Calculated properties

harmonic transition-state theory on r2SCAN+rVV10//rev-vdW-DF2 gives the reaction Ru(cyclo[CCHCHCHCHCH])(chd)* → Ru(chd)* + cyclo[CCHCHCHCHCH]* on Ru/Si-terminated CsCl-type RuSi(110) (chd: 1,3-cyclohexadiene) (remark: the same calculation in rev-vdW-DF2 missed its lab check on barriers) a lg(k_fwd/s⁻¹) at 200 °C of 3.4, a lg(k_fwd/s⁻¹) at 300 °C of 5.1, a lg(k_fwd/s⁻¹) at 400 °C of 6.3 and a log10 of the site-normalized backward rate constant in s⁻¹ at unit coverages, 300 °C of 5.8. harmonic transition-state theory on r2SCAN+rVV10//rev-vdW-DF2 predicts that CH3C(CH2)NC(CH3)NC(CH3)CH3(ads) → CH3C(CH2)NC(CH3)NC(CH2)CH3(ads) + H(ads) on Ni-terminated δ-Ni2Si(100) (axes b < a < c) (remark: the same calculation in rev-vdW-DF2 missed its lab check on barriers) has a lg(k_fwd/s⁻¹) at 200 °C of 10.4, a lg(k_fwd/s⁻¹) at 300 °C of 10.9, a lg(k_fwd/s⁻¹) at 400 °C of 11.2, a log10 of the site-normalized backward rate constant in s⁻¹ at unit coverages, 300 °C of 7.3 and a log10 of the probability of reaction per surface impingement from the gas at 300 °C of 0.0.